DFT results

Crystal, Space group, System, Functional, Remark, Result, expt.
tetragonal Ag2 Ba1 Ge1 Se4, "I4̄2m, tetragonal", -, revTPSS, doubtful: the gap is so narrow that the bands may be crossed or inverted, calculated band gap 0.09 eV, "Ag2 Ba1 Ge1 Se4 (orthorhombic, I222): band gap = 1.57 eV"
tetragonal Al1 Fe14 Si1, "P4/mmm, tetragonal", "Cr_Fe (site 3 of 5), 1 out of 28", r²SCAN+rVV10, doubtful: it includes the strain energy of another functional's geometry, ΔE_sub 0.67 eV, -
tetragonal Hf1 Nb1 Pd1 Ti1, "P4mm, tetragonal", "(110) facet, thickness t = 6.9 Å", r2SCAN, -, average DOS within approximately ±0.2 eV of the Fermi level 1.296 states/eV per atom, -
triclinic Ge2 Si2 Sn3, "P1, triclinic", "V_Ge[0] (site 2 of 4), 28-atom host supercell, chemical potentials taken from the elemental phases", HSE06, doubtful: it includes the strain energy of another functional's geometry, formation enthalpy 1.52 eV, -
tetragonal Co1 Pt2, "I4/mmm, tetragonal", "(110) facet, thickness t = 7.6 Å", r2SCAN, -, average DOS within approximately ±0.2 eV of the Fermi level 0.921 states/eV per atom; degree of spin polarisation around EF -44.00 %; maximum atom-resolved spin moment 2.299 μB, -
Co2AlSi, P21, -, r²SCAN+rVV10, -, net magnetic moment μ 0.26 μB/atom, -
Ir3 Ti4, -, "film, in (101̄0) orientation,, ≈13 Å thick, Ti → Zr substitution at the outermost Ti sites", HSE06, -, work function 3.33 eV, -
rhombohedral Ir1 Ru4, "R3̄m, rhombohedral", "Pt_Ir, 1 out of 7", PBEsol, -, average DOS within approximately ±0.4 eV of the Fermi level 0.991 states/eV per atom, -